Simulation summary

NbHfCSb (P63mc) was studied in r²SCAN+rVV10, where its volume equals 16.6 A^3/atom.